Simulation summary

LAK with a full core hole on r2SCAN geometries run on low-density a-InGaZnO4 (ρ = 4.75 g/cm³), O atom (neighbours Ga at 1.86 Å (which has 4 O), Zn at 1.99 Å (4 O), In at 2.13 Å (5 O); 1.7 Å from the defect) at an O vacancy (charge +2; the missing O was bonded to 1 In, 1 Ga and 1 Zn; nearest metals Zn at 2.0 Å, In at 2.3 Å, Ga at 2.9 Å, Zn at 3.2 Å and Ga at 3.3 Å), 1 eV line broadening, absolute energy scale set by the measured peak of ZnO (remark: not checked against measurements; a learned potential made the glass) finished: O K-edge absorption cross section at the 1st of 3 peaks = 1.00 Mb, σ_peak (O K-edge, 2nd of 3 peaks) = 0.45 Mb, maximum cross-section of the 3rd of 3 peaks in the O K-edge absorption spectrum = 0.44 Mb
LAK with a full core hole on r2SCAN geometries run on amorphous In-Ga-Zn oxide (In:Ga:Zn = 4:2:3), O atom (neighbours Zn at 1.94 Å (which has 4 O), Ga at 2.06 Å (5 O), Zn at 2.12 Å (5 O), In at 2.30 Å (5 O); 3.25 Å from the defect) at an O vacancy (charge 0; the missing O was bonded to 3 In and 1 Zn; nearest metals In at 1.8 Å, Zn at 1.8 Å, In at 2.5 Å, In at 3.1 Å and Zn at 3.6 Å), 1 eV broadening, energy scale calibrated to ZnO's measured peak (remark: not checked against measurements; a learned potential made the glass) finished: O K-edge absorption cross section at the 1st of 2 peaks = 1.16 Mb, σ_peak (O K-edge, 2nd of 2 peaks) = 0.50 Mb
LAK with a full core hole on r2SCAN geometries run on amorphous InGaZnO_x (In/Ga/Zn molar ratio 2/2/1), O atom (neighbours Ga at 1.87 Å (which has 4 O), Ga at 1.88 Å (4 O), Zn at 2.10 Å (5 O)), pristine, quenched model 2, 1 eV broadening, energies calibrated against the measured ZnO peak (remark: not checked against measurements; a learned potential made the glass) finished: O K-edge absorption cross section at the 1st of 2 peaks = 1.17 Mb, σ_peak (O K-edge, 2nd of 2 peaks) = 0.93 Mb
LAK with a full core hole on r2SCAN geometries run on amorphous InGaZnO_x (In/Ga/Zn molar ratio 1/3/2), O atom (of a hydroxyl; neighbours Ga at 1.84 Å (which has 4 O), In at 2.17 Å (6 O); H at 0.997 Å; 1.0 Å from the defect) at interstitial H (charge +1; as a hydroxyl; nearest metals Zn at 2.4 Å, Ga at 2.4 Å, In at 2.7 Å, Zn at 3.1 Å and In at 3.1 Å), 1 eV line broadening, absolute energy scale set by the measured peak of ZnO (remark: not checked against measurements; a learned potential made the glass) finished: O K-edge absorption cross section at the 1st of 3 peaks = 0.71 Mb, σ_peak (O K-edge, 2nd of 3 peaks) = 1.30 Mb, maximum cross-section of the 3rd of 3 peaks in the O K-edge absorption spectrum = 0.48 Mb
r2SCAN with half a core hole run on amorphous In-Ga-Zn oxide (In:Ga:Zn = 5:1:3), O atom (of a hydroxyl; neighbours In at 2.19 Å (which has 6 O), In at 2.21 Å (6 O), In at 2.44 Å (6 O); H at 0.966 Å; 0.97 Å from the defect) at interstitial H (charge +1; as a hydroxyl; nearest metals Zn at 2.3 Å, In at 2.6 Å, In at 2.7 Å, In at 2.7 Å and Zn at 3.0 Å), 1 eV broadening, energy scale calibrated to ZnO's measured peak (remark: not checked against measurements; a learned potential made the glass) finished: O K-edge absorption cross section at the 1st of 3 peaks = 1.06 Mb, σ_peak (O K-edge, 2nd of 3 peaks) = 0.88 Mb, maximum cross-section of the 3rd of 3 peaks in the O K-edge absorption spectrum = 0.68 Mb
r2SCAN with a full core hole run on amorphous InGaZnO_x (In/Ga/Zn molar ratio 1/1/2), O atom (neighbours Ga at 1.84 Å (which has 5 O), Zn at 1.96 Å (4 O), In at 2.09 Å (6 O)), pristine, quenched model 1, 1 eV broadening, energies calibrated against the measured ZnO peak (remark: not checked against measurements; a learned potential made the glass) finished: O K-edge absorption cross section at the 1st of 2 peaks = 1.22 Mb, σ_peak (O K-edge, 2nd of 2 peaks) = 0.93 Mb
LAK with a full core hole on r2SCAN geometries run on amorphous InGaZnO_x (In/Ga/Zn molar ratio 2/1/2), O atom (neighbours Zn at 1.96 Å (which has 4 O), In at 2.15 Å (5 O), In at 2.16 Å (6 O), In at 2.25 Å (6 O)), pristine, quenched model 4, 1 eV broadening, energies calibrated against the measured ZnO peak (remark: not checked against measurements; a learned potential made the glass) finished: O K-edge absorption cross section at the 1st of 3 peaks = 0.89 Mb, σ_peak (O K-edge, 2nd of 3 peaks) = 0.78 Mb, maximum cross-section of the 3rd of 3 peaks in the O K-edge absorption spectrum = 0.35 Mb
r2SCAN with half a core hole run on amorphous oxide of In and Ga in the atomic ratio 3:1, O atom (neighbours In at 1.99 Å (which has 4 O), In at 2.05 Å (5 O), In at 2.13 Å (6 O); 2.01 Å from the defect) at an O vacancy (charge +2; the missing O was bonded to 3 In; nearest metals In at 2.2 Å, In at 2.3 Å, In at 2.3 Å, In at 3.6 Å and In at 3.6 Å), 1 eV line broadening, absolute energy scale set by the measured peak of ZnO (remark: not checked against measurements; a learned potential made the glass) finished: O K-edge absorption cross section at the 1st of 3 peaks = 1.15 Mb, σ_peak (O K-edge, 2nd of 3 peaks) = 0.68 Mb, maximum cross-section of the 3rd of 3 peaks in the O K-edge absorption spectrum = 0.57 Mb